Simulation summary

Task: estimate the r²SCAN+rVV10 result for polar orthorhombic (Pca21) HfO2 with Lu on 6.25% of the cation sites and compensating vacancies on 1.56% of the O sites (clamped to the polar phase's (111) plane at 0% biaxial strain, in its own lowest orientation, one quasi-random Hf30Lu2O63 cell).
Answer: effective coordination number of Lu 6.3, mean bond length of Lu 2.215 Å, effective coordination number of Hf 6.7, mean bond length of Hf 2.129 Å, effective coordination number of O 3.4 and mean bond length of O 2.132 Å

Q: What does r²SCAN+rVV10 give for a Si atom (in ClH2Si; bonded to 2 H and Cl, and to O of the surface) of reacted SiH2Cl2 (split into ClH2Si (on La and O) and Cl (on La)) on adsorbate-free hexagonal La₂O₃(0001) (coverage 0.83 per nm²) (remark: other products may be lower)?
A: The shortest bond length Si-H is 1.47 Å, the longest bond length Si-H is 1.48 Å, the bond length Si-Cl is 2.11 Å, the bond length Si-O (to the surface) is 1.63 Å and the height above the adsorbate-free surface's top heavy atom is 2.2 Å.

Task: estimate the ωB97M-V//ωB97X-D3(BJ) result for the protonolysis reaction MoCl₂I₂(g) + HI(g) → MoClI₃(g) + HCl(g) (remark: this method missed its lab check on transition metals' reaction enthalpies).
Answer: reaction enthalpy at 298 K -3.5 kJ/mol, Gibbs energy of reaction at 100 °C and 1 bar 0.3 kJ/mol, Gibbs energy of reaction at 200 °C and 1 bar 1.5 kJ/mol, Gibbs energy of reaction at 300 °C and 1 bar 2.8 kJ/mol and Gibbs energy of reaction at 400 °C and 1 bar 4.1 kJ/mol

Task: estimate the rev-vdW-DF2//r²SCAN+rVV10 result for the reaction CoCl2(NH3)* + NH3(g) → CoCl2(NH3)2* at a top Co atom (originally bonded to 5 O) on pristine CoO(100) surface (1.42 nm² cell) (remark: not checked against measurements; its electronic state is in doubt).
Answer: reaction energy of the ligand's uptake -0.59 eV

Task: estimate the r²SCAN+rVV10 result for one CH4 molecule in GeS₂ with an amorphous structure (at one cell's bottleneck, centred 2.28 Å from the nearest atom of the undisturbed glass, closest contact H to S 2.67 Å) (remark: not checked against measurements; a learned potential made the glass; what the saddle joins is unconfirmed; the barrier is only a lower bound for its path; one of the path's saddles is unconfirmed, so the barrier may be too low).
Answer: barrier to permeation (highest point of the easiest path through the glass, relative to the free gas) 0.77 eV, barrier to diffusion (highest point of the easiest path through the glass, relative to the lowest site) 1.06 eV and zero-point correction to the barrier to permeation 0.07 eV

Task: estimate the DD-RSH-CAM result for substitutional As on the Mg site in MgZn₃Se₄ (P4̄3m) (an ordered alloy).
Answer: highest stable charge 3 e and lowest stable charge -1 e

Task: estimate the r²SCAN molecular dynamics result for the oxygen recoil atom in Si₂N₂O (sinoite structure, axes c < b < a, bonded to 2 Si, 200-atom cell at 0 K, kicked along [-0.15 1 0.99], 64° from pointing at a bonded neighbour, on a line that passes 0.7 Å from the O atom 3.3 Å ahead) (remark: this method missed its lab check in oxides; from the kinematics of one head-on collision with a free atom).
Answer: minimum H ion energy to give the threshold recoil (for any lasting damage) 67.3 eV, minimum He ion energy to give the threshold recoil (for any lasting damage) 23.4 eV, minimum B ion energy to give the threshold recoil (for any lasting damage) 15.6 eV, minimum F ion energy to give the threshold recoil (for any lasting damage) 15.1 eV, minimum Ar ion energy to give the threshold recoil (for any lasting damage) 18.4 eV and minimum As ion energy to give the threshold recoil (for any lasting damage) 25.9 eV

Q: What does LC-ωPBE-D3(BJ)/SMD//B3LYP-D4 give for the aqueous cleavage of the Si-Cl bond of Si(SiH3)3-Cl (a cluster model of silicon after a halogen's etch) by NH3 (3 further explicit waters, etchant at 1 mol/L, associative path) (remark: this method missed its lab check; no saddle was found, so a constrained structure stands in for it)?
A: The Gibbs energy of the second transition state relative to the separated reactants (Si-Cl breaks, 25 °C) is 40.3 kJ/mol.

Q: What does r²SCAN+rVV10 give for the band of the antisymmetric C-H stretch of CH3 bonded to N (10 modes per cell) at the reacting site after the step Ti(NMe2)4 → Ti(NMe2)3* + NMe2* on adsorbate-free Ru(0001) (1.0 nm² cell) (remark: the product may have lower forms)?
A: The mean length of the stretching bonds is 1.101 Å and the Cartesian force constant between the bond's two atoms (along the bond) is 27.6 eV/Å².

Task: estimate the HSE06 hybrid DFT result for an interstitial H atom in α-quartz GeO₂ (net spin 0 μB at charge +1 and 1 μB at charge 0) (remark: one charge is never the lowest (negative U)).
Answer: mass-weighted displacement ΔQ between the charge states (+1/0) 6.11 amu^½ Å and largest displacement of an atom between the charge states (+1/0) 0.47 Å

Q: What does HSE06 hybrid DFT give for substitutional Cl on the O site next to substitutional Sc on the Zr site in monoclinic ZrO₂ (charge -1, spin 1/2, on the O site with 3 Zr at a mean 2.09 Å, about C1 symmetry, nucleus: Cl with 1 Sc at 2.40 Å, 2 Zr at 2.44 to 2.56 Å and 3 O at 2.69 to 2.74 Å, part of the defect, 2.44 Å from the atom with the most spin) (remark: the isotropic part lacks core polarization; in a test radical the isotropic part was over 25% off the all-electron value)?
A: The isotropic ³⁵Cl hyperfine coupling a is -2.25 MHz and the axial ³⁵Cl hyperfine coupling b (A∥ = a + 2b) is 0.42 MHz.

Task: estimate the PBEsol ΔSCF on r²SCAN+rVV10 geometries result for an F atom (bonded to W; F-W 1.80 Å; one of 3 alike) of intact adsorbed WF6 on AlN(0001) with 0.75 F per top-layer Al atom (coverage 1.00 per nm²) (remark: not checked against measurements; the slab has an unscreened polarization field; a bond of the surface opens; less sure, as electrons probably drifted into a level that the hole pulls down).
Answer: core-level F 1s binding-energy shift (relative to F bonded to W in gaseous WF6) -0.13 eV

Task: estimate the G0W0@ωB97X-D3(BJ)//ωB97X-D3(BJ) result for gaseous VCp(OH) (name: (cyclopentadienyl)(hydroxo)vanadium) (remark: not checked against measurements).
Answer: binding energy of occupied level 1 (counted from the highest, with levels of like energy grouped) 7.2 eV, binding energy of occupied level 2 (counted from the highest, with levels of like energy grouped) 7.4 eV, binding energy of occupied level 3 (counted from the highest, with levels of like energy grouped) 9.1 eV, binding energy of occupied level 4 (counted from the highest, with levels of like energy grouped) 9.3 eV, binding energy of occupied level 5 (counted from the highest, with levels of like energy grouped) 11.1 eV and binding energy of occupied level 6 (counted from the highest, with levels of like energy grouped) 13.3 eV

Q: What does rev-vdW-DF2 give for the elementary step cyclo[C(CH₂CH₃)(SiH₃)CHCHCHCH]* → cyclo[C(CH₂CH₃)(SiH₂)CHCHCHCH]* + H* on the Co/Si-terminated CoSi₂(110) surface (remark: this method missed its lab check; the barrier may be too low, as DFT didn't follow the whole path; it probably has a faster way to split)?
A: The activation barrier from the adsorbed reactant is 0.99 eV and the energy of the transition state relative to the gas-phase reactant is -0.56 eV.

Q: What does r²SCAN+rVV10 give for a freestanding (101)-oriented tetragonal Hf₀.₅Zr₀.₅O₂ (P42/nmc) thin film with a thickness of 5 cation layers (indexed on a 3.6 × 3.6 × 5.2 Å cell, Hf and Zr in alternate planes, with 2 H2O taken up on each face per 45 Å² cell) (remark: not checked against measurements; it may have no barrier to the lower form; sensitive to the arrangement of H; only metastable)?
A: The magnitude of the difference between its faces' vacuum levels is 0.16 eV.

Task: estimate the HSE06-D3//r²SCAN+rVV10 result for HCOOH adsorbed on bare GaN(10-10) (coverage 1.01 per nm², reacted: split into CHO2 (on Ga) and H (on N), 1 O-H bond opened) (remark: not checked against measurements; other products may be lower).
Answer: reactive adsorption energy from the gas (negative if exothermic) -3.24 eV